DFT-PBE predicts that SnCd2Se2Te (space group Immm) has an atomic volume of 27.0 A^3/atom. DFT (LDA) gives Zr2CrB2 (space group P4/mbm) (remark: not the ground state) a net spin moment of 0.05 μ_B/atom. GFN1-xTB (tight binding) predicts that zinc-blende SiGe has a total energy with respect to the I-4m2 structure of -420.5 meV/atom. DFT-PBE gives InAlSb2 (space group P3m1) (+2.4% biaxial strain in the (0001) plane) (remark: doubtful: the gap is so narrow that the bands may be crossed or inverted) a calculated energy gap of 0.05 eV.